Simulation summary

compound & symmetry & case & functional & average distance between the defect Mg atom and 4 neighboring N atoms [Å] \\
\hline
wurtzite GaN & P63mc & Mg on Ga's site next to Mn on Ga's site, charge -1, Cs symmetry & RPBE at r²SCAN's lattice & 2.038 \\